1. the transition state of the gas-phase abstraction SiH(CH3)3 + OH → SiH(CH2)(CH3)2 + H2O, doublet path: ωB97X-D3(BJ) distance between the C and H atoms of the bond being broken 1.19 angstrom, MBO(C–H) for the breaking bond 0.70, bond-forming O···H distance 1.37 angstrom, forming-bond O-H Mayer BO 0.35
2. HfSiO4 (space group I41/amd), Bi on Hf's site: DD-RSH-CAM (remark: spin-orbit coupling matters here, and is left out; a charge may not be stable; this method missed its lab check) transition level ε(+/0) measured from the VBM 2.90 eV, transition level ε(+/0) measured down from the CBM 5.96 eV, transition level ε(0/-) measured from the VBM 3.00 eV, transition level ε(0/-) measured down from the CBM 5.87 eV
3. diamond (C), substitutional Nb (Nb<sub>C</sub>), relaxed off-site Nb configuration, +1 charge state: r2SCAN + T-matrix (remark: not checked against measurements) resonant frequency of phonon–defect scattering 7.0 THz
4. dehydrated a-SiO<sub>2</sub> surface carrying free OH groups (1.4 per nm²) alongside strained, exposed Si atoms, C atom (in C3H7Cl2Si; bonded to 3 H and C) of reacted Si(nPr)Cl3 (split into C3H7Cl2Si (on O) and Cl (on Si)), adsorbate coverage of 0.69 per nm²: HSE06 ΔSCF on r2SCAN+rVV10 geometries (remark: not checked against measurements; one small patch, and a learned potential made the glass; the surface is metastable, as it has a lower form; other products may be lower) core-level C 1s binding-energy shift (relative to C bonded to 3 H and C in gaseous Si(nPr)Cl3) -0.34 eV
5. L12 Ni<sub>3</sub>Sn, r²SCAN geometry: r2SCAN + SOC + Boltzmann transport with a constant mean free path (remark: not checked against measurements) relative resistivity change in a transverse magnetic field (orbital effect, averaged over three axes, B times mean free path of 100 T nm) 1.2 %, relative resistivity change in a transverse magnetic field (orbital effect, averaged over three axes, B times mean free path of 1000 T nm) 45 %, longitudinal orbital magnetoresistance Δρ/ρ at Bℓ = 100 T nm, averaged over three axes 0.49 %, longitudinal orbital magnetoresistance Δρ/ρ at Bℓ = 1000 T nm, averaged over three axes 9.6 %
6. Pbcn-phase HfO<sub>2</sub> supercell with 3.12 Y and 3.12 Gd substituents per 100 cation sites and 1.56 charge-compensating vacancies per 100 O sites, zero stress, one Hf<sub>30</sub>YGdO<sub>63</sub> special quasirandom structure (SQS): r2SCAN+rVV10 V/N<sub>cation</sub> 36.39 Å^3
7. Ag(100) surface carrying 0.8 adsorbed chlorine atoms per nm², with no termination before adsorption, reaction 1/2 Cl2(g) → Cl(surface), simulation cell with a 1.33 nm² cross-section parallel to the surface: RPBE//r2SCAN+rVV10 (remark: r2SCAN+rVV10 missed its lab check) integral reaction energy at this coverage, averaged from zero coverage -1.37 eV
8. Cd(OH)(g) + e⁻ → Cd(g) + OH⁻(g): CCSD(T)//ωB97X-D3(BJ) (remark: not checked against measurements) 0 K thermochemical threshold energy -0.47 eV
9. the gas-phase reaction Sc(nPr)Cl2 → ScCl2 + nPr: CCSD(T)//PBE0-D3(BJ) (remark: not checked against measurements) BDE_298 300.0 kJ/mol
10. organosilicate glass (SiCOH) with CH2 as a quarter of its bridges (modelled as Si32C16O48H32), one NO molecule, at one cell's bottleneck, in a ring of 8 Si, 2 C and 6 O atoms, centred 1.35 Å from the nearest atom of the undisturbed glass, closest contact O to H 2.33 Å: r2SCAN on r2SCAN+rVV10 geometries (remark: not checked against measurements; the glass is a bond-switching model; the search can miss sites where the gas takes an electron or reacts) activation energy for permeation, from the gas phase to the top of the easiest path through the glass 0.56 eV
11. 4H-SiC (P63mc) with P on 1.56% of the C sites (7.6×10²⁰ cm⁻³), periodic array of neutral dopants, site beside 4 Si (hexagonal), at the undoped r2SCAN lattice, site symmetry 3m, no spin-orbit coupling: LAK on r2SCAN geometries (remark: not checked against measurements; another form is close in energy, and other methods may prefer it) doping-induced valence band edge shift (aligned at the host cores) -0.003 eV, valence-band-edge spectral weight after doping 98 %, VBM weight on P 2.2 %, host-core-aligned shift of the conduction band minimum (CBM) with doping -0.104 eV, retained spectral weight at the conduction band minimum (CBM) 94 %, CBM weight on P 2.0 %
12. cleavage of iodine from surface-bound SiI<sub>2</sub>CH<sub>3</sub>, with SiICH<sub>3</sub> and I both staying adsorbed, on C54-TiSi<sub>2</sub>(111) terminated by silicon: RPBE//rev-vdW-DF2 barrier height from the adsorbed reactant to the transition state 0.06 eV